* diamond-cubic germanium, Au$_{\mathrm{i}}$ defect, charge +1: HSE06 (remark: rough, as an atom is too loosely held to be harmonic) force constant k of the Au–Ge stretch (6 nearest Ge atoms) 4.8 eV/Å²